According to DD-RSH-CAM, Si-site Ir in α-silicon nitride (Wyckoff position 6c, coordinated by 4 N at an average distance of 1.74 Å) has a nearest-neighbour Ir–N distance, charge state -1 of 1.87 Å, a magnitude of the Ir displacement from its lattice site for defect charge -1 of 0.41 Å, a nearest-neighbour Ir–N distance, charge state -2 of 2.00 Å, a magnitude of the Ir displacement from its lattice site for defect charge -2 of 0.45 Å, a nearest-neighbour Ir–N distance, charge state -3 of 2.00 Å and a magnitude of the Ir displacement from its lattice site for defect charge -3 of 0.60 Å.